Simulation summary

ZnO by PBEsol, for one domain at 0 K → size of the longitudinal piezoelectric coefficient d along c 12.0 pC/N
CaGa2P2 (P63/mmc) by HSE → net moment 0.0 μB/atom
TaTe3 (Cmcm) by r2SCAN+rVV10 → spin polarisation of the current, negative for the minority spin 0.00 %, root-mean-square Fermi velocity 4.90 10⁵ m/s, lowest plasma frequency of any direction 1.42 eV, resistivity times mean free path 25.0 10⁻¹⁶ Ω m², resistivity times mean free path, along the best axis 12.9 10⁻¹⁶ Ω m², resistivity times mean free path, along the worst axis 110.3 10⁻¹⁶ Ω m²
CoFe<sub>5</sub> (Cmmm), (101) face by r²SCAN → surface energy 2.7 J/m2